Formula	Space group	Case	Theory	Remark	ΔE_sub [eV]
tetragonal Ca₂Ru₃CoB₄	P4̄m2, tetragonal	C incorporated on the B sublattice (C_B) (next to 4 Ru), 1/16 substitution	HSE06	-	0.92
trigonal Rh₂Pt	P3̄m1, trigonal	Ir incorporated on the Pt sublattice (Ir_Pt), 1/9 substitution	HSE06	-	0.14
Si2GeSn	Fmm2	B substituting for Si, 1 in 16	LDA	doubtful	0.81
tetragonal Sc₅Se₄	I4/m, tetragonal	Br incorporated on the Se sublattice (Br_Se), 1/12 substitution	r2SCAN	-	1.49
tetragonal Sc₄Ge₂N	I4/mmm, tetragonal	S incorporated on the N sublattice (S_N), 1/5 substitution	PBEsol	-	2.25
orthorhombic NaHgPO₄	Cmcm, orthorhombic	S incorporated on the O sublattice (S_O) (site 2 of 2), 1/16 substitution	GAM	doubtful: it includes the strain energy of another functional's geometry	2.49
rhombohedral Sr₃ScRhO₆	R3̄c, rhombohedral	In incorporated on the Sr sublattice (In_Sr), 1/12 substitution	PET-OMat-S+D3(BJ) (machine-learned potential)	-	4.85
orthorhombic Cd₃ZnS₂Te₂	Pmm2, orthorhombic	As incorporated on the Te sublattice (As_Te) (next to 2 Cd and 2 Zn), 1/8 substitution	HSE06	-	1.65